DFT results

Compound; Theory; Remark; Result
P6₃mc InN(11-20)/Pna2₁ BiInO₃(110) heterointerface; r2SCAN+rVV10 with HSE06 band edges; -; "VBO (InN − BiInO₃) 0.287 eV; CBO (InN − BiInO₃) -2.87 eV"
F-43m CdSe(110)/P3₁21 Te(10-10) heterointerface, lattice match 2; r2SCAN+rVV10 with HSE06 band edges; -; "VBO (CdSe − Te) -1.27 eV; CBO (CdSe − Te) -0.295 eV"
Pm-3m TlCl(100)/Immm K₂PtS₂(011) heterointerface; r2SCAN+rVV10 with HSE06 band edges; -; "VBO (TlCl − K₂PtS₂) -1.30 eV; CBO (TlCl − K₂PtS₂) -1.44 eV"
P4/nmm WO₃(001)/P-31m BaSb₂O₆(10-12) heterointerface; r2SCAN+rVV10 with HSE06 band edges; -; "VBO (WO₃ − BaSb₂O₆) -0.227 eV; CBO (WO₃ − BaSb₂O₆) -3.43 eV"
Fm-3m RbBr(100)/P4₃2₁2 ZnP₂(001) heterointerface; r2SCAN+rVV10 with HSE06 band edges; -; "VBO (RbBr − ZnP₂) -3.25 eV; CBO (RbBr − ZnP₂) -0.0130 eV"
Fm-3m CaO(100) on P-3m1 BaMg2Bi2(10-11); r2SCAN+rVV10 with HSE06 band edges; -; "VBO (CaO − BaMg₂Bi₂) -3.43 eV; CBO (CaO − BaMg₂Bi₂) 1.31 eV"
P2/c ZnWO₄(110)/P3₁21 GeO₂(10-11) heterointerface; r2SCAN+rVV10 with HSE06 band edges; -; "VBO (ZnWO₄ − GeO₂) 1.06 eV; CBO (ZnWO₄ − GeO₂) -0.0242 eV"
P-3m1 MgCl₂(0001)/F-43m ZnSe(110) heterointerface; r2SCAN+rVV10 with HSE06 band edges; -; "VBO (MgCl₂ − ZnSe) -2.82 eV; CBO (MgCl₂ − ZnSe) 1.84 eV"
Fm-3m BaO(100)/I4/mmm Sm₂O₂Te(101) heterointerface, lattice match 2; r2SCAN+rVV10 with HSE06 band edges; 4f levels left out; "VBO (BaO − Sm₂O₂Te) -1.52 eV; CBO (BaO − Sm₂O₂Te) -0.318 eV"
Fm-3m Li₂Te(111)/Pm-3m PbTiO₃(100) heterointerface; r2SCAN+rVV10 with HSE06 band edges; -; "VBO (Li₂Te − PbTiO₃) 1.86 eV; CBO (Li₂Te − PbTiO₃) 2.07 eV"
Fm-3m PbF₂(111)/Cmc2₁ Ag₅SbS₄(110) heterointerface; r2SCAN+rVV10 with HSE06 band edges; -; "VBO (PbF₂ − Ag₅SbS₄) -1.87 eV; CBO (PbF₂ − Ag₅SbS₄) 2.08 eV"
Pm-3m BaSnO3(110) on F-43m GaAs(110); r2SCAN+rVV10 with HSE06 band edges; -; "VBO (BaSnO₃ − GaAs) -3.37 eV; CBO (BaSnO₃ − GaAs) -2.09 eV"
Fm-3m Rb₂O(111)/P6₃/mmc Na₃P(0001) heterointerface; r2SCAN+rVV10 with HSE06 band edges; -; "VBO (Rb₂O − Na₃P) -1.44 eV; CBO (Rb₂O − Na₃P) 0.146 eV"
P2₁2₁2₁ BaSiO₃(001)/Pmc2₁ InGaN₂(110) [wurtzite (10-10)] heterointerface; r2SCAN+rVV10 with HSE06 band edges; -; "VBO (BaSiO₃ − InGaN₂) -2.17 eV; CBO (BaSiO₃ − InGaN₂) 2.69 eV"
Fm-3m SrSe(100)/Aea2 Si₂CN₄(100) heterointerface; r2SCAN+rVV10 with HSE06 band edges; -; "VBO (SrSe − Si₂CN₄) 0.825 eV; CBO (SrSe − Si₂CN₄) -2.00 eV"
Pnma LaInO3(001) on R-3m KErS2(10-14); r2SCAN+rVV10 with HSE06 band edges; 4f levels left out; "VBO (LaInO₃ − KErS₂) -0.855 eV; CBO (LaInO₃ − KErS₂) 0.295 eV"
F-43m GaP(110)/Fm-3m K₂Se(110) heterointerface; r2SCAN+rVV10 with HSE06 band edges; -; "VBO (GaP − K₂Se) 1.33 eV; CBO (GaP − K₂Se) 0.586 eV"
P-3m1 MgCl₂(0001)/P6₃mc MgTe(10-10) heterointerface; r2SCAN+rVV10 with HSE06 band edges; -; "VBO (MgCl₂ − MgTe) -2.87 eV; CBO (MgCl₂ − MgTe) 1.02 eV"
Pna2₁ ZnCl₂(110)/P-3m1 SrMg₂As₂(0001) heterointerface, lattice match 2; r2SCAN+rVV10 with HSE06 band edges; -; "VBO (ZnCl₂ − SrMg₂As₂) -3.71 eV; CBO (ZnCl₂ − SrMg₂As₂) -0.00317 eV"
Fm-3m NaBr(100)/P-3m1 Ba₃MgNb₂O₉(01-11) heterointerface; r2SCAN+rVV10 with HSE06 band edges; -; "VBO (NaBr − Ba₃MgNb₂O₉) 1.10 eV; CBO (NaBr − Ba₃MgNb₂O₉) 2.18 eV"
Pnma BaCl₂(001)/Pnma SrCaGe(001) heterointerface, lattice match 2; r2SCAN+rVV10 with HSE06 band edges; -; "VBO (BaCl₂ − SrCaGe) -4.72 eV; CBO (BaCl₂ − SrCaGe) 0.675 eV"
Fm-3m Li₂S(111)/I-42d AgInS₂(101) heterointerface, lattice match 2; r2SCAN+rVV10 with HSE06 band edges; -; "VBO (Li₂S − AgInS₂) -0.710 eV; CBO (Li₂S − AgInS₂) 2.16 eV"
C2/c SrAl₄O₇(110)/C2/c CaAl₄O₇(110) heterointerface, lattice match 2; r2SCAN+rVV10 with HSE06 band edges; -; "VBO (SrAl₄O₇ − CaAl₄O₇) 0.151 eV; CBO (SrAl₄O₇ − CaAl₄O₇) -0.137 eV"
Fm-3m CaS(100) on P-3m1 Sm2O2S(0001); r2SCAN+rVV10 with HSE06 band edges; 4f levels left out; "VBO (CaS − Sm₂O₂S) 0.531 eV; CBO (CaS − Sm₂O₂S) -0.00617 eV"